{"formula": "YbAsS", "sg": "Pnma", "xc": "r2SCAN", "product of resistivity and electron mean free path along the least favourable axis [×10⁻¹⁶ Ω m²]": 432}
{"formula": "Na3Al2P2O8F3", "sg": "Cmc21", "xc": "r2SCAN", "average Bader volume per Na atom [Å^3]": 8.6, "average Bader volume per Al atom [Å^3]": 3.1, "average Bader volume per P atom [Å^3]": 2.6, "average Bader volume per O atom [Å^3]": 14.9, "average Bader volume per F atom [Å^3]": 14.3}